Computed values

A neutral In vacancy defect (next to 9 Ag and 3 In) in triclinic Ag₅In₄ (P1̄, No. 2) (36-atom supercell, In-rich conditions) was studied in PBEsol, where its ΔE_f equals 0.58 eV.
Within r2SCAN, a neutral Ta vacancy in TaPO5 (P4/nmm) (28-atom cell, from the pure elements) is found to have a ΔE_f of 20.47 eV.
Within HSE06, neutral antisite In on the Ga sublattice in orthorhombic ordered In₀.₂₅Ga₀.₂₅Al₀.₅N (Amm2, No. 38) (32-atom supercell, referenced to the pure elements) (remark: doubtful: it includes the strain energy of another functional's geometry) is found to have a ΔE_f of 1.23 eV.
Within PBEsol, a neutral O vacancy defect in rhombohedral Ca₂LaFeO₆ (R3̄, No. 148) (40-atom supercell, referenced to the pure elements) (remark: not the ground state) is found to have a ΔE_f of 1.86 eV.
A neutral N vacancy defect (site 2 of 3) in trigonal Ta₄Nb₄CN₃ (P3m1, No. 156) (48-atom supercell, referenced to the pure elements) was studied in HSE06 (remark: doubtful: it includes the strain energy of another functional's geometry), where its ΔE_f equals 3.28 eV.
A neutral Se vacancy (3-fold site) in Mo6BiSe8 (R-3) (30-atom cell, from the pure elements) was studied in PBEsol, where its ΔE_f equals 2.85 eV.
A neutral Si vacancy (site 1 of 5) in Si5Ge3Sn2 (Imm2) (30-atom cell, from the pure elements) was studied in LDA (remark: doubtful: it includes the strain energy of another functional's geometry), where its ΔE_f equals 1.87 eV.
Within MS0, neutral antisite Al on the Hf sublattice in tetragonal HfNi₄Al₃ (P4/mmm, No. 123) (32-atom supercell, referenced to the pure elements) (remark: doubtful: it includes the strain energy of another functional's geometry) is found to have a ΔE_f of -0.13 eV.
Within MS-B86bl, neutral antisite Ti on the Sb sublattice in hexagonal Ti₄SiC₂Sb (P6̄m2, No. 187) (32-atom supercell, referenced to the pure elements) (remark: doubtful: it includes the strain energy of another functional's geometry) is found to have a ΔE_f of 0.41 eV.
Within PET-OMat-S (machine-learned potential), a neutral Nb vacancy defect in monoclinic LaNbO₄ (P2/c, No. 13) (24-atom supercell, referenced to the pure elements) is found to have a ΔE_f of 15.85 eV.
A neutral S vacancy defect (site 3 of 5) in trigonal ordered Hf₀.₄Zr₀.₂Ti₀.₄S₂ (P3̄m1, No. 164) (45-atom supercell, referenced to the pure elements) was studied in r2SCAN+D3(BJ), where its ΔE_f equals 4.45 eV.
A neutral N vacancy defect (site 2 of 4) in triclinic HfTi₂N₃ (P1̄, No. 2) (24-atom supercell, referenced to the pure elements) was studied in MACE-MPA-0 (machine-learned potential), where its ΔE_f equals 2.77 eV.
Within HSE06+D3(BJ), a neutral Mo vacancy in WMoS3Se (Cm) (36-atom cell, from the pure elements) (remark: doubtful: it includes the strain energy of another functional's geometry) is found to have a ΔE_f of 7.57 eV.
A neutral Cu vacancy defect in orthorhombic CaCuO₂ (Cmcm, No. 63) (32-atom supercell, referenced to the pure elements) was studied in LDA (remark: doubtful: it includes the strain energy of another functional's geometry), where its ΔE_f equals 1.25 eV.
A neutral Cl vacancy defect in orthorhombic ordered InCl₀.₂₅I₀.₇₅ (Cmmm, No. 65) (32-atom supercell, referenced to the pure elements) was studied in r2SCAN (remark: doubtful: the cell's symmetry or starting geometry may have kept it from a lower structure), where its ΔE_f equals 3.13 eV.
Within HSE06, a neutral Hf vacancy defect (site 3 of 3) in monoclinic Hf₃TaNb₃C₇ (Cm, No. 8) (42-atom supercell, referenced to the pure elements) (remark: doubtful: it includes the strain energy of another functional's geometry) is found to have a ΔE_f of 6.99 eV.
Within HSE06, a neutral Ni vacancy defect (next to 6 Al and 4 Ni) in orthorhombic CaNi₅Al₇ (Imm2, No. 44) (26-atom supercell, referenced to the pure elements) (remark: doubtful: it includes the strain energy of another functional's geometry) is found to have a ΔE_f of 2.05 eV.
A neutral Al vacancy defect in monoclinic Sc₃Zn₉Al₂ (C2/m, No. 12) (28-atom supercell, referenced to the pure elements) was studied in r2SCAN, where its ΔE_f equals 1.57 eV.
Within SOGGA, a neutral Pt vacancy defect (site 2 of 3) in orthorhombic FeCo₄Pt₅ (Pmmm, No. 47) (40-atom supercell, referenced to the pure elements) (remark: doubtful: it includes the strain energy of another functional's geometry) is found to have a ΔE_f of 2.88 eV.
A neutral Ag vacancy (next to 2 Ag, 6 In and 2 Sn) in Ag3In5Sn (Cm) (27-atom cell, from the pure elements) was studied in PBEsol, where its ΔE_f equals 0.12 eV.
Within MACE-MPA-0 (machine-learned potential), a neutral Ti vacancy defect (site 3 of 3) in monoclinic TaTi₅O₁₂ (C2/m, No. 12) (36-atom supercell, referenced to the pure elements) is found to have a ΔE_f of 8.16 eV.
Within HSE06, a neutral Cd vacancy (site 2 of 2) in Mg3Cd2HgS6 (Cm) (36-atom cell, from the pure elements) (remark: doubtful: it includes the strain energy of another functional's geometry) is found to have a ΔE_f of 5.19 eV.
A neutral Y-on-Rh antisite in Y2Rh3Au (R-3m) (24-atom cell, from the pure elements) was studied in r2SCAN, where its ΔE_f equals 1.37 eV.
Within MS0, neutral antisite Sc on the Ga sublattice (site 1 of 2) in monoclinic ScInGaN₃ (Cm, No. 8) (36-atom supercell, referenced to the pure elements) (remark: doubtful: it includes the strain energy of another functional's geometry) is found to have a ΔE_f of -2.74 eV.